DFT results

According to r²SCAN with half a core hole, an O atom (neighbours Zn at 1.95 Å (which has 4 O), Zn at 1.97 Å (4 O), In at 2.14 Å (6 O), In at 2.28 Å (6 O)) in InGaZnO4 in the amorphous phase (sample 2, generated by quenching, no defect introduced, smeared by 1 eV, energy axis anchored to the peak position measured for ZnO) (remark: such values missed their lab check; a learned potential made the glass) has a photon energy at which the O K-edge absorption cross section first reaches 0.25 Mb of 531.58 eV, an O K-edge absorption centroid position in the 528–548 eV window of 538.67 eV, an O K-edge NEXAFS peak position (1st of 2) of 533.6 eV and an energy position of oxygen K-edge XANES peak 2 of 2 of 538.5 eV.